## SnPbSSe (P2/m, no. 10), -1% uniaxial strain along [100]
HSE06 results
energy relative to the unstrained cell: 1.051 meV/atom
uniaxial stress, positive in tension: -1.341 GPa

## AlScO3 (P21/m, no. 11), +3% biaxial strain in the (100) plane
PBEsol results
energy relative to the unstrained cell: 15.48 meV/atom
mean in-plane stress, positive in tension: 6.900 GPa

## Se4O9 (R-3), -1% biaxial strain in the (0001) plane
vdW-DF3-opt1 results
energy relative to the unstrained cell: 1.566 meV/atom
mean in-plane stress, positive in tension: -1.854 GPa

## ZnSrO2 (R-3m, no. 166), +2.4% biaxial strain in the (0001) plane, other dimensions held
rigid-ion Morse (force field) results
remark: doubtful: it relaxed to a cell whose proportions differ from the given one's by over 8%
energy relative to the unstrained cell: 5.035 meV/atom
mean in-plane stress, positive in tension: 1.628 GPa

## AgCuCa10 (I4/mmm, no. 139), -2.4% biaxial strain in the (110) plane
PET-OMat-S (machine-learned potential) results
energy relative to the unstrained cell: 5.584 meV/atom
mean in-plane stress, positive in tension: -1.058 GPa

## InGaPSb (Pmm2), +1.5% uniaxial strain along [100]
CHGNet 0.3.0 (machine-learned potential) results
remark: doubtful: it relaxed to a cell whose proportions differ from the given one's by over 8%
energy relative to the unstrained cell: 0.423 meV/atom
uniaxial stress, positive in tension: 0.291 GPa

## ordered Sc0.5Ga0.5N (R-3m, no. 166), +2.4% uniaxial strain along [11-20]
PBEsol results
energy relative to the unstrained cell: 4.722 meV/atom
uniaxial stress, positive in tension: 6.137 GPa

## AgNCO (Cmcm, no. 63), -2% biaxial strain in the (100) plane
rVV10 results
energy relative to the unstrained cell: 0.713 meV/atom
mean in-plane stress, positive in tension: -0.355 GPa

## CN (Pnnm, no. 58), +2.4% biaxial strain in the (010) plane
PBEsol results
energy relative to the unstrained cell: 21.05 meV/atom
mean in-plane stress, positive in tension: 22.22 GPa

## GaInAsP (P-4m2, no. 115), -0.75% uniaxial strain along [001]
PBEsol results
energy relative to the unstrained cell: 0.284 meV/atom
uniaxial stress, positive in tension: -0.502 GPa

## BiAgOTe (P4/nmm, no. 129), +1.5% shear strain between [001] and [110]
PBEsol results
energy relative to the unstrained cell: 0.504 meV/atom
shear stress: 0.528 GPa
density of states within about 0.2 eV of the Fermi level: 0.059 states/eV per atom

## AuScGe (P63mc, no. 186), +1% uniaxial strain along [11-20], other dimensions held
MACE-MPA-0 (machine-learned potential) results
energy relative to the unstrained cell: 0.916 meV/atom
uniaxial stress, positive in tension: 1.534 GPa

## rock salt PbS, +2% biaxial strain in the (111) plane, other dimensions held
PET-OMAD-S (machine-learned potential) results
energy relative to the unstrained cell: 7.180 meV/atom
mean in-plane stress, positive in tension: 2.149 GPa

## chalcopyrite MgSiAs2 (I-42d, no. 122), +3% biaxial strain in the (001) plane, other dimensions held
r2SCAN results
energy relative to the unstrained cell: 18.61 meV/atom
mean in-plane stress, positive in tension: 3.989 GPa

## Ta5Cr (C2/m), +2% uniaxial strain along [001]
PET-OMat-S (machine-learned potential) results
energy relative to the unstrained cell: 2.555 meV/atom
uniaxial stress, positive in tension: 2.438 GPa

## ZnGaInO4 (R3m, no. 160), -0.5% biaxial strain in the (10-10) plane
r2SCAN results
energy relative to the unstrained cell: 0.490 meV/atom
mean in-plane stress, positive in tension: -1.236 GPa